rMS-RPBEl run on AlWO4 (Cmmm) finished: density of states within about 0.4 eV of the Fermi level = 0.185 states/eV per atom
DFT-HSE06 run on Ga8NiLa2 (Cmmm), substitutional aluminum impurity at the gallium site (site 2 of 3), substitution level 1/24 finished: density of states within about 0.4 eV of the Fermi level = 0.328 states/eV per atom
DFT-r2SCAN run on ZnPt6Sc (P4/mmm), substitutional cadmium impurity at the zinc site, substitution level 1/4 finished: density of states within about 0.4 eV of the Fermi level = 0.681 states/eV per atom
DFT-HSE06 run on Pt2YGe (P6_3/mmc), substitutional aluminum impurity at the platinum site, substitution level 1/16 finished: density of states within about 0.4 eV of the Fermi level = 0.288 states/eV per atom
MS0 run on TaTi4N4 (I4/m) finished: density of states within about 0.4 eV of the Fermi level = 0.386 states/eV per atom
HSE12s run on Ta4AlC3 (P63/mmc), Cl substituting for C (site 1 of 2), 16.7% Cl finished: density of states within about 0.4 eV of the Fermi level = 0.323 states/eV per atom
DFT-HSE06 run on NbTaTi2C4 (I4/mmm), substitutional phosphorus impurity at the carbon site (next to 2 Nb, 2 Ta and 2 Ti), substitution level 1/16 finished: density of states within about 0.4 eV of the Fermi level = 0.226 states/eV per atom
DFT-PBEsol run on potassium hexabromoiridate(IV) (C2/m), neutral bromine-on-iridium antisite defect, 36 atoms/cell finished: density of states within about 0.4 eV of the Fermi level = 0.511 states/eV per atom, spin polarisation near the Fermi level = -1.61 %, largest spin moment on one atom = 0.054 μB
DFT-PBEsol run on Al12Mo2TiTa (I4/mmm) finished: density of states within about 0.4 eV of the Fermi level = 0.388 states/eV per atom
rVV10 run on VWS3Se (Imm2), neutral selenium-on-tungsten antisite defect, 24 atoms/cell finished: density of states within about 0.4 eV of the Fermi level = 0.383 states/eV per atom, spin polarisation near the Fermi level = -14.32 %, net spin moment of the cell = 3.652 μB, largest spin moment on one atom = 0.859 μB
DFT-HSE06 run on Ag3Pd13 (Amm2), neutral vacant palladium site (site 3 of 7), 32 atoms/cell finished: density of states within about 0.4 eV of the Fermi level = 0.890 states/eV per atom
optB88-vdW run on TaSnSe2 (P-6m2), Bi substituting for Sn, 1 in 9 finished: density of states within about 0.4 eV of the Fermi level = 0.389 states/eV per atom